BLYP predicts that Ru3VZr2Si3 [Amm2] ((001) biaxial strain, ε = +1%) has an average DOS within approximately ±0.2 eV of the Fermi level of 0.612 states/eV per atom, a DOS spin polarization near EF of 22.60 % and a largest atomic spin magnetic moment of 0.983 μ_B.
r2SCAN+rVV10 gives FeCo2Ni [C2/m] (+3% uniaxial strain along [010]) an average DOS within approximately ±0.2 eV of the Fermi level of 0.845 states/eV per atom, a mean Fermi speed of 3.169 10⁵ m/s, a DOS spin polarization near EF of -68.61 %, a largest atomic spin magnetic moment of 2.904 μ_B, an E_strain of 7.278 meV atom⁻¹ and an applied uniaxial stress (σ > 0 for tension) of 6.258 GPa.
DFT-r2SCAN gives Ni2GeSi [P21/m] an average DOS within approximately ±0.2 eV of the Fermi level of 0.296 states/eV per atom.
DFT-PBEsol gives Sn3SiGe2 [Imm2] (+2% biaxial strain in the (001) plane, other dimensions held) (remark: doubtful) an average DOS within approximately ±0.2 eV of the Fermi level of 0.104 states/eV per atom.
AM05 gives TaVS5 [I4mm] an average DOS within approximately ±0.2 eV of the Fermi level of 0.593 states/eV per atom.
DFT (LDA) gives GaAuIn2P4 [Pmm2] ((100) biaxial strain, ε = -2.4%) an average DOS within approximately ±0.2 eV of the Fermi level of 0.359 states/eV per atom.
PBE+D3(BJ) gives ReWS2Se2 [P3m1] an average DOS within approximately ±0.2 eV of the Fermi level of 0.495 states/eV per atom.
DFT (LDA) gives ReSnS4 [P2/m] an average DOS within approximately ±0.2 eV of the Fermi level of 0.625 states/eV per atom.
DFT-PBEsol predicts that Na2CoNiO4 [P-3m1] (+0.8% biaxial strain in the (0001) plane) has an average DOS within approximately ±0.2 eV of the Fermi level of 0.365 states/eV per atom, a DOS spin polarization near EF of 77.77 %, a largest atomic spin magnetic moment of 0.735 μ_B, an E_strain of 1.077 meV atom⁻¹ and an average in-plane stress (tensile positive) of 2.601 GPa.
DFT-r2SCAN gives NbHg [Pmma] an average DOS within approximately ±0.2 eV of the Fermi level of 0.772 states/eV per atom and a mean Fermi speed of 3.436 10⁵ m/s.
DFT-r2SCAN gives Nb3VN4 [R-3m] (under 15 GPa pressure) an average DOS within approximately ±0.2 eV of the Fermi level of 0.531 states/eV per atom.
DFT (LDA) predicts that In3ScB3 [R3m] has an average DOS within approximately ±0.2 eV of the Fermi level of 0.399 states/eV per atom.
DFT (LDA) predicts that AlHf4GeC2 [P-6m2] has an average DOS within approximately ±0.2 eV of the Fermi level of 0.356 states/eV per atom.
vdW-DF-cx predicts that 1T-platinum diselenide has an average DOS within approximately ±0.2 eV of the Fermi level of 0.231 states/eV per atom.
DFT-PBE predicts that Co2Ru [Amm2] has an average DOS within approximately ±0.2 eV of the Fermi level of 1.172 states/eV per atom, a DOS spin polarization near EF of 1.55 % and a largest atomic spin magnetic moment of 1.358 μ_B.
DFT-PBEsol predicts that NiCo3 [P2/m] has an average DOS within approximately ±0.2 eV of the Fermi level of 0.843 states/eV per atom, a DOS spin polarization near EF of -63.74 % and a largest atomic spin magnetic moment of 1.647 μ_B.